DFT results

SnGeSeTe [Cm] | PET-OMat-S (machine-learned potential) | volume 28.6 Å³/atom
TiCuAl4 [Cmmm], neutral aluminum-on-copper antisite defect, 24-atom cell | SCAN | density of states within about 0.4 eV of the Fermi level 0.476 states/eV per atom
In3Al2P3As2 [Cm], neutral arsenic vacancy (next to 4 Al), 30-atom cell | DFT-PBE | mean outward shift of the defect site's first shell of neighbours -0.176 Å | largest shift of a host atom 0.321 Å
PtSeTe [P3m1], substitutional iron on the platinum site, 1 in 9 | DFT (r2SCAN) (remark: doubtful) | density of states within about 0.4 eV of the Fermi level 0.306 states/eV per atom